DFT results

Calculations on Mn4Fe3RuNi4Ga4 in P-43m with PBEsol yield an alloy formation enthalpy from the F-43m parent compounds MnRuNiGa and MnFeNiGa of -0.850 meV/atom, a polycrystalline shear modulus in the Voigt-Reuss-Hill approximation of 90.91 GPa, an E_VRH of 238.3 GPa, a maximum zone-centre vibrational frequency of the computational cell of 302.2 1/cm, a ν_VRH of 0.311 and a longitudinal wave velocity of the polycrystalline aggregate of 6.090 km/s.